{"formula": "Zr2Sn", "sg": "Pnma", "case": "(103) surface", "xc": "r2SCAN", "work function Φ [eV]": 3.78}